Simulation summary

[TASK] O-site C with added H close to the a-Al2O3/a-InGaZn4O7 interface, 0.3 Å into the amorphous Al2O3 from interface 1 (remark: one site in one model; a metastable level in HSE06; the same calculation in HSE06 missed its lab check): ε(+2/+1) − E_VBM, a-InGaZn4O7 = 0.49 eV, ε(+1/0) − E_VBM, a-InGaZn4O7 = 2.01 eV, ε(0/-1) − E_VBM, a-InGaZn4O7 = 1.16 eV
[HSE06 hybrid DFT] extra O atom at an interstitial site near the amorphous HfO2/amorphous InGaZn4O7 interface, 2.4 Å into the amorphous HfO2 from interface 1, bonded to 3 Hf + 1 O at charge +2, bonded to 4 Hf at charge -2 (remark: one site in one model; a metastable level; the defect moves or rebonds away from this site; its depth differs with its charge; this method missed its lab check): ε(+2/+1) − E_VBM, a-InGaZn4O7 = 1.87 eV, E_CBM(a-InGaZn4O7) − ε(+2/+1) = 0.60 eV, ε(+2/+1) − E_VBM, a-HfO2 = 1.69 eV, E_CBM(a-HfO2) − ε(+2/+1) = 3.86 eV